Aurivillius-phase Nb2Bi2PbO9 [No. 36], T = 300 K by r2SCAN → lattice thermal conductivity within one 100 nm grain (a) 0.97 W/(m K), lattice thermal conductivity within one 100 nm grain (b) 1.4 W/(m K), lattice thermal conductivity within one 100 nm grain (c) 1.5 W/(m K)
AlMgY [No. 189] by r2SCAN → percent change of axes for 1 percent of volume (a) 0.35, percent change of axes for 1 percent of volume (c) 0.31
InSb-IV [No. 63] by r2SCAN → superconducting gap 0.65 meV, gap spread 24 %, London penetration depth 43 nm, coherence length 180 nm, Sommerfeld coefficient with phonon enhancement 3.6 mJ/(K² mol of formula units), states of both spins at Fermi level 0.40 per eV per atom
Sc4TiN4 [I4/m] by r2SCAN → percent change of axes for 1 percent of volume (a) 0.34, percent change of axes for 1 percent of volume (c) 0.33
FeBaF5 [No. 14] by r²SCAN+U → rms displacement at 298 K (F, a) 0.126 Å, rms displacement at 298 K (F, b) 0.137 Å, rms displacement at 298 K (F, c) 0.120 Å
PbRbI3 [No. 62] by r²SCAN+rVV10 → rms displacement at 298 K (Rb, a) 0.218 Å, rms displacement at 298 K (Rb, b) 0.176 Å, rms displacement at 298 K (Rb, c) 0.188 Å, rms displacement at 298 K (Pb, a) 0.162 Å, rms displacement at 298 K (Pb, b) 0.139 Å, rms displacement at 298 K (Pb, c) 0.155 Å
LiGaO2 [Pna21], holes by HSE06 with spin–orbit coupling → Seebeck coefficient at 600 K (doping 1e+18 per cm³) 736 μV/K, Seebeck coefficient at 600 K (doping 1e+19 per cm³) 538 μV/K, Seebeck coefficient at 600 K (doping 1e+20 per cm³) 344 μV/K, Seebeck coefficient at 600 K (doping 1e+21 per cm³) 177 μV/K
NiSbAsO6 [No. 163], T = 300 K by r²SCAN+U → cubic forces at classical thermal displacements percent of harmonic 11, four phonon percent of heat carrying phonons scattering 5, tunnelling percent of conductivity 2
Cd4Te3S [No. 25], valence-band holes by r²SCAN with spin–orbit coupling (remark: The undoped crystal's own electrons and holes change the coefficient by 10 μV/K or more up to 10¹⁸ per cm³ at 900 K, and the second set's often at heavier doping and lower temperature too. Those values hang on the gap, and on giving electrons and holes the same relaxation time. r2SCAN usually makes a gap too narrow. HSE06 gives these bands a gap of 1.15 eV) → Seebeck coefficient at 300 K (doping 1e+18 per cm³) 423 μV/K, Seebeck coefficient at 300 K (doping 1e+19 per cm³) 242 μV/K, Seebeck coefficient at 300 K (doping 1e+20 per cm³) 111 μV/K, Seebeck coefficient at 300 K (doping 1e+21 per cm³) 26 μV/K
CdHg2MgS4 [No. 121] by r²SCAN and r²SCAN+rVV10 (remark: signs depend on the cell's orientation) → electrons' part of the Pockels coefficient (r41) -2.82 pm/V, electrons' part of the Pockels coefficient (r63) -2.72 pm/V
LiLa2NbO6 [P21/c], holes by HSE06 with spin–orbit coupling → Seebeck coefficient at 300 K (doping 1e+18 per cm³) 770 μV/K, Seebeck coefficient at 300 K (doping 1e+19 per cm³) 572 μV/K, Seebeck coefficient at 300 K (doping 1e+20 per cm³) 374 μV/K, Seebeck coefficient at 300 K (doping 1e+21 per cm³) 179 μV/K
WOI3 [No. 136] by r²SCAN+U+rVV10 → rms displacement along one axis at 298 K (W) 0.099 Å, rms displacement along one axis at 298 K (O) 0.107 Å, rms displacement along one axis at 298 K (I) 0.124 Å